formula	symmetry	case	theory	remark	result
Mg2CdSe3	Cc	(0 1 0) surface, 6.3 Å film	N12-SX	-	ionization energy 6.38 eV
LaNb2Al4	I4/mmm	neutral La vacancy, 28-atom cell	HSE06	-	DOS near EF (about ±0.4 eV) 0.559 states/eV per atom
Ag2HgGeS2Se2	Fmm2	(110) surface, 8.6 Å film	HSE06	-	ionization energy 6.31 eV
Sr2WAgO6	C2/m	neutral missing Sr atom (VSr), 30-atom cell	r2SCAN	-	DOS near EF (about ±0.4 eV) 0.156 states/eV per atom
CsCrVCl6	P312	-	BLYP+U	-	maximum local spin moment 3.028 μ_B
Ga2SeS	Pmn21	-	rVV10	-	theoretical electronic band gap 0.72 eV
TiPd5Cu2	I4/mmm	(1 0 0) surface, 9.8 Å film	PBEsol	-	DOS near EF (about ±0.2 eV) 0.385 states/eV per atom
Ti5Ta5W2	C2/m	neutral W antisite on the Ta site (WTa) (site 3 of 3), 36-atom cell	rev-vdW-DF2	-	DOS near EF (about ±0.4 eV) 1.363 states/eV per atom
VTe2	P-3m1	Sn substituting for V, 1 in 9	HSE06	-	DOS near EF (about ±0.4 eV) 0.357 states/eV per atom; spin polarization near EF 17.35 %; M_tot per cell 11.24 μ_B; maximum local spin moment 2.022 μ_B
Sc8As3Se4	C2/m	-	r2SCAN	-	a 10.82 angstrom; length of lattice vector b 10.83 angstrom; lattice parameter c 7.644 angstrom; β angle of the conventional unit cell 134.8 deg
CoPt2Pd	P4/mmm	Au replacing Pd (AuPd), 1 in 8	MS0	-	DOS near EF (about ±0.4 eV) 0.879 states/eV per atom; spin polarization near EF 11.11 %; maximum local spin moment 2.185 μ_B
Sc5Pd2As	Fmmm	neutral As antisite on the Pd site (AsPd), 32-atom cell, from the pure elements	PBEsol	-	formation energy E_f -0.88 eV
SrPtWO6	P312	-	PBEsol	-	elastic stiffness constant C13 68.84 GPa; elastic stiffness constant C33 100.4 GPa; elastic stiffness constant C44 38.82 GPa; Poisson's ratio νH in the Hill approximation 0.329; polycrystalline P-wave velocity 4.526 km/s; aggregate shear-wave velocity VS 2.284 km/s
Ba2Ag2AsSb	P-6m2	(11-20) surface, 9.4 Å film	SG4	-	ionization energy 3.39 eV
RbKAuAs	Ama2	(1 1 0) surface, 9.7 Å film	r2SCAN	doubtful: it includes the strain energy of another functional's geometry	E_surf 0.52 J m-2
Y12Ni6Sn	Im-3	neutral missing Y atom (VY), 38-atom cell	PBEsol	-	DOS near EF (about ±0.4 eV) 0.865 states/eV per atom